the reaction Ru(C6H6)(chd)* → Ru(cyclo[CH2CHCHCHCHCH])(C6H6)* + H* on Ru(0001) precovered with 1.3 chd per nm², 1.59 nm² cell, chd: 1,3-cyclohexadiene; harmonic transition-state theory on rev-vdW-DF2 (remark: this method missed its lab check on clean surfaces' barriers; the search may have missed a lower arrangement of the layer; may be too fast, as any rise to the separated fragments isn't counted); log₁₀ of the forward rate constant k_f (s⁻¹) at 200 °C 3.7; log₁₀ of the forward rate constant k_f (s⁻¹) at 300 °C 5.3; log₁₀ of the forward rate constant k_f (s⁻¹) at 400 °C 6.5
gas-phase reaction SnMe2(OH)2 → SnMe2(OH) + OH; a collision-limit estimate on PBE0-D3(BJ) (remark: not checked against measurements); log10 of the upper limit to the high-pressure-limit rate constant (s⁻¹) at 200 °C -24.0; log10 of the upper limit to the high-pressure-limit rate constant (s⁻¹) at 300 °C -16.7; log10 of the upper limit to the high-pressure-limit rate constant (s⁻¹) at 400 °C -11.5
zirconium nitride (ZrN) (Fm-3m), isolated [110] nanowire with a diameter of 0.81 nm, made, 14 atoms per repeat, as Zr7N7; RPBE on rescaled r2SCAN geometries; g(E_F), electronic density of states per atom at the Fermi level 0.360 states/(eV atom)
NH3 adsorbed on AlN(10-10) with one OH on each top Al and one H on each top N, coverage 1.08 per nm², intact; r2SCAN+rVV10 (remark: not checked against measurements; the surface is metastable, as it has a lower form); adsorption energy (negative if bound) -0.49 eV
Al vacancy on Al/Y-terminated D019 Al3Y(10-10), ideal cut, lowest-energy termination; DFT-r2SCAN (remark: this method missed its lab check on pure metals' adatoms); activation energy for migration along [001] 0.92 eV; effective diffusion barrier along [001], formation energy plus migration barrier, stoichiometric crystal at 300 °C 2.17 eV
beta-Si3N4 (P63/m), As on N's site, on the N site with 3 Si neighbours at a mean 1.74 Å, net spin 1 μB at charge +1 and 0 μB at charge 0, in a metastable form at charge +1; DD-r2SCAN (remark: one charge is never the lowest (negative U); such barriers missed their lab check, and real ones can be far lower); non-radiative hole-capture barrier by Marcus theory, starting from charge state 0 0.00 eV
As2Se3 (C2/m), interstitial Ru; r2SCAN+rVV10; Bader charge on Ru for defect charge state q = +2 0.38 e; Bader charge on Ru for defect charge state q = 0 0.23 e
the gas-phase dissociative electron attachment e⁻ + TaO2(OH) → TaO2⁻ + OH; r2SCAN-D4//ωB97X-D3(BJ) (remark: not checked against measurements); thermodynamic threshold (T = 0 K) 2.94 eV